{"compound": "the aqueous cleavage of the Al-N bond of AlCl2(H2O)-NH2 (a cluster model of AlN) by H3PO4", "system": "3 further explicit waters, etchant at 1 mol/L, a path on which the metal first binds the new group", "method": "ωB97M-V/SMD//B3LYP-D4", "remark": "this method missed its lab check; the change with temperature is unreliable; the metal has fewer neighbors than in many solids, so may react far more easily than its film; the metal may hold too few waters; ωB97M-V's barriers on metals are below measured ones", "Gibbs energy barrier at 80 °C (largest rise from the reactants or any minimum reached first) [kJ/mol]": 64.9, "log10 of the Eyring rate per bond in s⁻¹ (80 °C, 1 mol/L of etchant)": 3.3, "Gibbs energy barrier at 160 °C (largest rise from the reactants or any minimum reached first) [kJ/mol]": 65.5, "log10 of the Eyring rate per bond in s⁻¹ (160 °C, 1 mol/L of etchant)": 5.1}
{"compound": "amorphous multicomponent oxide with In, Ga and Zn cations in a mole ratio of 1:3:6", "system": "O atom (bonded to 2 In and 2 Zn; 3.69 Å from the defect) at interstitial H (charge -1; as H on metal; nearest metals Zn at 1.6 Å, Zn at 1.7 Å, Zn at 2.9 Å, Zn at 3.1 Å and Zn at 3.2 Å)", "method": "r2SCAN", "remark": "such values missed their lab check; a learned potential made the glass; usually not the lowest form at this charge; includes a lasting rearrangement of the glass", "quadrupole coupling C_Q of ¹⁷O [MHz]": -1.87, "field-gradient asymmetry η": 0.24}
{"compound": "monoclinic ZrO2", "system": "substitutional Sr impurity at the Zr site, net magnetization 0 μB (q = 0), 1 μB (q = -1), metastable geometry for q = 0", "method": "DD-r2SCAN", "remark": "one charge is never the lowest (negative U)", "mass-weighted displacement ΔQ between the charge states (0/-1) [amu^½ Å]": 4.03, "largest displacement of an atom between the charge states (0/-1) [Å]": 0.51}
{"compound": "Mo((CH3)3CN)2(N(CH3)2)2* → Mo((CH3)3CN)(N(CH3)2)2* + (CH3)3CN* step on Mo(110) with a preadsorbed CO layer of 9.1 nm⁻²", "system": "1.75 nm² surface supercell", "method": "rev-vdW-DF2", "remark": "this method missed its lab check on clean surfaces' barriers; the barrier may be far too high, as the path may not begin at the reactant's lowest pose; the layer rearranges into a higher form than its reference, and a lower one may exist; only an estimate, as no saddle converged; it binds differently on the clean surface", "energy of the transition state less that on the clean surface, both relative to the gas [eV]": 6.15}
{"compound": "wurtzite GaN", "space_group": "P63mc, hexagonal", "system": "Mn-As pair (Mn(Ga)–As(N)), ground-state structure at each charge state q", "method": "HSE06", "remark": "not checked against measurements", "transition level above valence band (0/-1) [eV]": 2.52, "pressure coefficient of the transition level's height above the valence band (0/-1) [meV/GPa]": 21, "pressure coefficient of the transition level's depth below the conduction band (0/-1) [meV/GPa]": 17}
{"compound": "180°-rotated stack of monolayer MgBr2 on monolayer HfSe2 with AbC CbA registry", "system": "stacking listed bottom to top, anions in uppercase, layers strained to a common in-plane lattice constant", "method": "HSE06-D3(BJ) on r2SCAN+rVV10 geometries", "remark": "not checked against measurements; sensitive to the layer spacing, which this method didn't relax", "energy relative to AbC AcB stacking [meV per unit cell]": 90.32}
{"compound": "amorphous ternary oxide containing indium and gallium in a mole ratio of 1 to 1", "system": "O atom (neighbours In at 2.04 Å (which has 6 O), In at 2.08 Å (7 O), In at 2.10 Å (3 O); 2.97 Å from the defect) at an O vacancy with one H 2.5 Å away (charge -1; as H on metal; the missing O was bonded to 3 In; the metals nearest to the vacant site are In at 1.6 Å, In at 1.9 Å, In at 2.2 Å, Ga at 3.2 Å and In at 3.5 Å)", "method": "LAK ΔSCF on r2SCAN geometries", "remark": "not checked against measurements; a learned potential made the glass; metals trap two of the electrons, and in HSE06 such forms are almost never as stable as charge +1; without the cell's charged background, about 0.2 eV higher per unit of positive charge", "core-level O 1s binding-energy shift (relative to its element's mean in the defect-free film) [eV]": -0.73}
{"compound": "bare hexagonal La2O3(0001)", "system": "ordered monolayer of the carboxylic acid C5H10O2 (R-COOH → RCOO* + H*, R = butyl, H* on a surface anion)", "method": "optB88-vdW on rev-vdW-DF2 geometries", "remark": "this kind of calculation missed its lab check; at one density or more, includes a rearrangement of the surface", "packing density with the lowest energy per molecule (out of 2.99, 3.74 and 4.99) [molecules/nm²]": 3.74}
{"compound": "BN", "space_group": "F-43m", "system": "vacancy of B, net spin 3 μB at charge 0 and 2 μB at charge -1", "method": "DD-r2SCAN", "remark": "such barriers missed their lab check, and real ones can be far lower", "Marcus capture barrier (hole capture at charge -1) [eV]": 1.96}
{"compound": "β-Si3N4(0001) with 6.0 NH2 and 6.0 NH per nm²", "system": "loss peak (mostly the C-H stretch of CH3 bonded to N) in the infrared difference spectrum (after less before, reacting groups only, field normal to the surface, 20 cm-1 line width) of the step N-Hf(NH2)(NMe2)2* + NH3 → N-Hf(NH2)2(NMe2)* + HNMe2 (earlier: Hf(NMe2)4 binds at N-H and loses NMe2 as HNMe2, then NH3 replaces the grafted group's NMe2 with NH2, releasing HNMe2), 1.5 nm² cell", "method": "r2SCAN+rVV10", "remark": "not checked against measurements; the product may have lower forms", "infrared intensity lost (per cell, as that of one line of the same height) [km/mol]": 14}
{"compound": "amorphous multicomponent oxide with In, Ga and Zn cations in a mole ratio of 2:1:3", "system": "O atom (bonded to 2 In and 1 Ga; 2.33 Å from the defect) at interstitial H (charge +1; as a hydroxyl; nearest metals Zn at 2.6 Å, Ga at 2.8 Å, In at 2.8 Å, In at 2.8 Å and Ga at 2.9 Å)", "method": "HSE06 on r2SCAN geometries", "remark": "such values missed their lab check; a learned potential made the glass; includes a lasting rearrangement of the glass", "quadrupole coupling C_Q of ¹⁷O [MHz]": 4.81}
{"compound": "one O2 molecule on free-standing monolayer 1H-MoS2, one-ring hole (three Mo plus three S columns)", "method": "RPBE-D3(0) on r2SCAN+rVV10 geometries", "remark": "r2SCAN+rVV10 missed its lab check on the few such cases measured; the empty sheet may be in a higher spin state; one such state, which may not be the lowest", "energy relative to the free gas (dissociated and chemisorbed) [eV]": -6.37}
{"compound": "pristine (110) face of RuAl", "system": "ordered monolayer of the phosphonic acid C12H27O3P (R-PO(OH)2 → RPO3H* + ½ H2, R = dodecyl), molecular coverage 3.19 nm⁻², 2 per periodic cell", "method": "optB88-vdW on rev-vdW-DF2 geometries", "remark": "not checked against measurements; r2SCAN+rVV10's magnetism here may be an artefact", "reaction energy per molecule (from the uncoated surface and the gas, negative if favourable) [eV]": -3.44}
{"compound": "α-Al2O3", "space_group": "R-3c, rhombohedral", "system": "Cu-C pair (Cu(i)–C(O)), ground-state structure at each charge state q", "method": "DD-r2SCAN", "remark": "the supercell may bias an open shell's anisotropy; not checked against measurements", "lowest principal value of the elastic dipole (positive if it expands the crystal) (charge 0) [eV]": 20.0, "middle principal value of the elastic dipole (positive if it expands the crystal) (charge 0) [eV]": 24.0, "highest principal value of the elastic dipole (positive if it expands the crystal) (charge 0) [eV]": 35.6}
{"compound": "adsorbate-free Cu (111) facet", "system": "C atom (bonded to H and 2 C; one of 3 alike) of intact adsorbed pyridine, adsorption density 1.14 nm⁻²", "method": "PBEsol ΔSCF on r2SCAN+rVV10 geometries", "remark": "not checked against measurements; a charge-transfer final state, so the main line may lie higher", "core-level C 1s binding-energy shift (relative to C bonded to H and 2 C in gaseous pyridine, a mean over 3 such atoms, after adding the adsorbate-free surface's work function) [eV]": -0.95}
{"compound": "amorphous HfSiO4", "system": "reaction Hf-O + CH3OH → Hf-OCH3 + H-O of one molecule with one Hf-O bond, at one 2 Å bond picked for a low transition state, with the attacked Hf bonded to 6 O, and the leaving O to 1 Si and 1 Hf at an angle of 164° to the bond, in the product", "method": "r2SCAN+rVV10", "remark": "a learned potential made the glass; other bonds change too", "Bader charge of the attacked Hf [e]": 2.66, "Bader charge of the leaving O [e]": -1.45, "Bader charge of the molecule's O [e]": -1.24, "Bader charge of the transferred H [e]": 0.63}